First-principles data

Q: What does GGA-PBEsol give for Hf4N2AsSb (P-6m2) (remark: without LO-TO splitting)?
A: The highest-frequency Γ mode without LO–TO splitting is 493 cm⁻¹.

Task: estimate the BEEF-vdW result for ZnN (F-43m) (on the lattice of CoN) (remark: without LO-TO splitting).
Answer: highest-frequency Γ mode without LO–TO splitting 594 cm⁻¹

Q: What does GGA-PBEsol give for Ni3CuSi2 (P6/mmm) (remark: without LO-TO splitting)?
A: The highest-frequency Γ mode without LO–TO splitting is 433 cm⁻¹.

Q: What does GGA-PBEsol give for Ga2Se2Te (I41md) (+3% biaxial strain in the (100) plane) (remark: without LO-TO splitting)?
A: The highest-frequency Γ mode without LO–TO splitting is 278 cm⁻¹.